Computed values

compound, space group, case, method, remark, result
"In-Ga-Zn oxide (amorphous, 2:3:1 metal atomic ratio)", -, "O atom (bonded to 2 Ga and 1 Zn at 1.82 to 1.94 Å), melt-quench model no. 3, without defects", LAK on r²SCAN geometries, "such values missed their lab check; a learned potential made the glass; the sign means little, as η is near 1", ¹⁷O NMR quadrupolar coupling parameter C_Q -4.18 MHz
bare W(110), -, "surface W atom (bonded to 10 W, and to Si of the adsorbate; level with the adsorbate-free surface's top heavy atom) beside reacted Si(nPr)(OMe)3 (split into C5H13O2Si (on W) and CH3O (on W)), coverage 0.67 per nm²", RPBE ΔSCF on r²SCAN+rVV10 geometries, "its lab check passed, but had no case like this; other products may be lower", "W 4f7/2 BE (vs. EF, one-point calibration to experiment) 30.92 eV; W 4f7/2 CLS relative to the substrate component -0.48 eV"
"three-coordinated Ge defect (2 × Ge, 1 × O neighbors) near the interface of Ge(001) with HfO₂", -, "0.4 Å into the Ge from interface 2, the lower (001) face of Ge against HfO2, total charge 0, reaction: among the atoms of Ge• + HF, a step that breaks Ge-O, O-Hf, O-Hf, O-Hf, Hf-O, Hf-O, Hf-O, O-Hf, O-Hf, O-Hf, O-H and Hf-F and forms Ge-F and Ge-H", LC-ωPBE, "one path at one site in one model; the start was held apart, and is no minimum; may include a change elsewhere in the stack; the path dips below its start; not checked against measurements", energy change from the isolated neutral dangling bond and gaseous HF to the initial state -0.60 eV
reaction Al(CH3CH(CH2)CH3)2* + ZrCp2Cl2* → Al(CH3CH(CH2)CH3)2Cl* + ZrCp2Cl* on Al-terminated D023-ZrAl3(110), -, -, harmonic transition-state theory on RPBE//rev-vdW-DF2, -, "200 °C forward rate constant per site at unit coverages, log10(k/s⁻¹) -3.0; 300 °C forward rate constant per site at unit coverages, log10(k/s⁻¹) -0.6; 400 °C forward rate constant per site at unit coverages, log10(k/s⁻¹) 1.1; log10 kb (s⁻¹ per site, unit coverages) at 300 °C -0.5"
Hf₂Si₂O₅N₂ glass, -, "reaction Si-O + NH3 → Si-NH2 + H-O of one molecule with one Si-O bond, attack on Si bonded to 2 O and 2 N at one representative 1.65 Å bond, displacing O bonded to 1 Si and 2 Hf at 85° and 133° to the breaking bond", r²SCAN on r²SCAN+rVV10 geometries, "barely checked against measurements; a learned potential made the glass; other bonds change too; probably about 0.2 eV too low, to judge by coupled cluster on molecules; the search is unsure in glasses with a metal; the highest of 2 saddles; includes a lasting rearrangement of the glass; a higher saddle may lie on the way", energy of the transition state with respect to the separated reactants (free molecule and glass) 3.26 eV
rutile O₂Sn, "P4₂/mnm, no. 136", "Al-N pair (Al_Sn–N_O), charge +4, C1 symmetry, local vibrational mode: the 2nd highest of 6 found about its light atoms, an asymmetric O-N-O stretch", r2SCAN meta-GGA, "its lab check passed, but had no case like this; the defect has a further local mode, which wasn't calculated", isotopic shift in harmonic frequency on replacing the defect's ¹⁴N with ¹⁵N -25.6 1/cm; harmonic wavenumber shift Δν for ¹⁸O-for-¹⁶O substitution at one oxygen atom 1.27 Å from the defect's nitrogen -16.6 1/cm
"Ge(100)-(2×1), with one OH and one H on each dimer, and every OH on the same side of the row", -, "reacted hexafluoroacetylacetone (enol) (turned into C5H3F6O3 (with OH from the slab, on Ge)), coverage 0.78 per nm²", r²SCAN on r²SCAN+rVV10 geometries, other products may be lower, adsorbate-induced VL shift vs. the surface before adsorption 0.55 eV
HfO₄Zr, "Pc, no. 7", "C-Y pair (C_O–Y_Zr), polar orthorhombic phase, Hf and Zr in alternate (001) planes, charge +1, on the O site with 2 Zr at 2.04 to 2.16 Å and 1 Hf at 2.13 Å, atom: Y with 7 O at 2.20 to 2.84 Å and 1 C at 2.60 Å, part of the defect", HSE06 ΔSCF on r²SCAN geometries, "such values missed their lab check, which had only other elements", Y 3d core-level binding energy shift relative to substitutional Y on the Hf site in charge state -1 0.84 eV
wurtzite GaN, P63mc, "F on N's site next to In on Ga's site, in its lowest form at each charge", r2SCAN meta-GGA, not checked against measurements, "relaxation volume at charge +2, Fermi level at the top of the valence band 13.5 Å^3; relaxation volume for q = +2, EF at the CBM 24.9 Å^3; slope of defect formation energy vs. (001) biaxial tensile strain, charge state +2, Fermi level at VBM -315 meV/%; dE_f/dε for uniaxial stress ∥ [100] (ε > 0 in tension, q = +2, EF = E_VBM, min. over orientations) -121 meV/%; upper limit over orientations of the formation energy vs. tensile strain slope, uniaxial stress along [100], charge +2, Fermi energy at the valence band edge -99 meV/%"
rhenium-doped R3m InGaZnO₄ with a dopant concentration of 1.4×10²¹ cm⁻³ (11.1% of the zinc sites), -, "layer-segregated Ga–Zn crystal, periodic neutral dopants, host r2SCAN lattice, Wyckoff site symmetry 1, SOC off", TASK on r²SCAN geometries, "not checked against measurements; another form is close in energy, and other methods may prefer it", "calculated first moment of the lowest majority-spin in-gap impurity band above the VBM 0.93 eV; calculated EIB,bottom − EV for the lowest majority-spin impurity band in the gap 0.91 eV; calculated E_top − E_VBM of the lowest majority-spin in-gap impurity band 0.94 eV; fractional occupation of the lowest-energy majority-spin impurity band in the gap 100 %; Re weight of the lowest majority-spin impurity band in the band gap 68 %; Re-neighbor share of the lowest majority-spin in-gap impurity band 18 %"
a-Ga-Zn-O (cation ratio Ga:Zn = 5:1), -, "Ga atom (bonded to 4 O at 1.82 to 1.92 Å) (the 2nd highest in coupling of 3 such), melt-quench model no. 6, without defects", r²SCAN with semicore states, such values missed their lab check; a learned potential made the glass, ⁷¹Ga quadrupolar coupling constant C_Q -15.2 MHz
3R-like WSi₂N₄ homobilayer with the stacking sequence AbBcBbA BcCaCcB, -, "compressed along the stacking direction at 1 GPa, stacking written bottom first, anions in caps", HSE06 on r²SCAN+rVV10 geometries, not checked against measurements, "VBM at Γ relative to the vacuum level above -5.365 eV; VBM weight on layer 1 from the bottom 94 %; VBM weight on layer 2 from the bottom 6 %; EC(K) − E_vac,top -2.816 eV; layer-projected weight of the conduction band minimum (CBM) on layer 1 from the bottom 0.00 %; layer-projected weight of the conduction band minimum (CBM) on layer 2 from the bottom 100 %"
amorphous Al2O3 with 7.2 OH per nm², -, "C atom (bonded to N and 3 C; C-N 1.44 Å, C-C 1.53 to 1.54 Å) of intact adsorbed Mo(NtBu)2(NMe2)2, coverage 0.45 per nm²", PBEsol ΔSCF on r²SCAN+rVV10 geometries, "not checked against measurements; one small patch, and a learned potential made the glass; the surface is metastable, as it has a lower form; at best metastable, as a reacted form is lower; a bond of the surface opens", core-level C 1s binding-energy shift (relative to C bonded to N and 3 C in gaseous Mo(NtBu)2(NMe2)2) 0.71 eV
a-In-Ga-O (cation ratio In:Ga = 1:2), -, "Ga atom (bonded to 4 O at 1.81 to 1.86 Å), melt-quench model no. 7, without defects", r²SCAN with semicore states, "such values missed their lab check; a learned potential made the glass; the sign means little, as η is near 1", ⁷¹Ga quadrupolar coupling constant C_Q -12.5 MHz
gaseous HfCl2, -, name: hafnium dichloride, G0W0@ωB97X-D3(BJ)//ωB97X-D3(BJ), not checked against measurements, "binding energy of occupied level 1 counted down from the HOMO, degenerate levels counted once 7.9 eV; binding energy of occupied level 2 counted down from the HOMO, degenerate levels counted once 12.2 eV; binding energy of occupied level 3 counted down from the HOMO, degenerate levels counted once 12.3 eV; binding energy of occupied level 4 counted down from the HOMO, degenerate levels counted once 12.6 eV; binding energy of occupied level 5 counted down from the HOMO, degenerate levels counted once 14.1 eV; binding energy of occupied level 6 counted down from the HOMO, degenerate levels counted once 24.4 eV"
Sn on Si's site near the interface of SiO2 on the polar faces of 4H-SiC, -, "1.2 Å into the amorphous SiO2 from interface 2, the C face, (000-1), of 4H-SiC against SiO2, at a site bonded to 1 C + 3 O", HSE06 hybrid DFT, one site in one model; includes a wider rearrangement of the stack; its depth differs with its charge; this method missed its lab check, (-1/-2) charge transition level above the VBM of amorphous SiO₂ 5.13 eV; (-1/-2) charge transition level below the CBM of amorphous SiO₂ 2.34 eV